DFT results

compound  symmetry  system  functional  remark  electron work function [eV]
trigonal FeCo3Pd2(11-20)  No. 156  7.8 Å slab  DFT-LDA  -  4.67
tetragonal AgGa2AsSe2(100)  No. 119  6.0 Å slab  DFT (r2SCAN)  doubtful  4.70